Computed values

rhombohedral potassium niobate by r2SCAN+rVV10 => magnetic moment 0.00 μ_B/atom
Ba2HfTiO6 (space group Fm-3m) by DFT (r2SCAN) => magnetic moment 0.00 μ_B/atom
Bi2Li3Rh2 (space group R-3m, No. 166) by DFT (r2SCAN) => magnetic moment 0.00 μ_B/atom
double perovskite O6ScSr2Ta (space group P2_1/c, No. 14) by hybrid DFT (HSE06) => magnetic moment 0.00 μ_B/atom
Br2I4Rb2Tc (space group I4/mmm, No. 139) by r2SCAN+rVV10 => magnetic moment 0.00 μ_B/atom
O9TiV3 (space group P2_1/c, No. 14) by r2SCAN+U (remark: the magnetic order is undecided) => magnetic moment 0.08 μ_B/atom
Ga2Mo (space group P6_222, No. 180) by DFT (r2SCAN) => magnetic moment 0.00 μ_B/atom
GeO3Ti (space group R-3, No. 148) by DFT (r2SCAN) => magnetic moment 0.00 μ_B/atom
Ca2FeLiN2 (space group P4_2/mnm, No. 136) by DFT (r2SCAN) => magnetic moment 0.00 μ_B/atom
Ga5LuPt (space group P4/mmm, No. 123) by DFT (r2SCAN) => magnetic moment 0.00 μ_B/atom
Bi2Ca3Se6 (space group R-3m, No. 166) by r2SCAN+rVV10 => magnetic moment 0.00 μ_B/atom
tantalum ditelluride (space group P6_3/mmc, No. 194) by DFT (LDA) => magnetic moment 0.00 μ_B/atom
molybdenum triboride (space group R-3m, No. 166) by DFT (r2SCAN) => magnetic moment 0.00 μ_B/atom
Ge3As2Se6 (space group R-3m) by optB86b-vdW => magnetic moment 0.00 μ_B/atom
Rh7In3 (space group P21/m) by DFT (r2SCAN) => magnetic moment 0.00 μ_B/atom
Al35N36Zr (space group P3m1, No. 156) by DFT (r2SCAN) (remark: the magnetic order is undecided) => magnetic moment 0.01 μ_B/atom
ordered Cd0.25Zn0.75Te (space group P-43m, No. 215) by HSE06+D3 => magnetic moment 0.00 μ_B/atom
CaDy2Te4 (space group C2/m, No. 12) by DFT (r2SCAN) (remark: 4f moments left out) => magnetic moment 0.00 μ_B/atom
Ba2MoO4 (space group I4/mmm, No. 139) by hybrid DFT (HSE06) => magnetic moment 0.00 μ_B/atom
Nb8O32Pr7Sc (space group C2, No. 5) by hybrid DFT (HSE06) (remark: 4f moments left out) => magnetic moment 0.00 μ_B/atom
tetragonal Fe3B (space group I-4) by DFT (r2SCAN) => magnetic moment 1.82 μ_B/atom
Ca4GeN4 (space group P21/c) by DFT (r2SCAN) => magnetic moment 0.00 μ_B/atom
Ba7VO2(O2)7 (space group Cm) by PBE0 (remark: the magnetic order is undecided) => magnetic moment 0.04 μ_B/atom
Cu2Hf3Se8Tl2 (space group C2/m, No. 12) by DFT (r2SCAN) => magnetic moment 0.00 μ_B/atom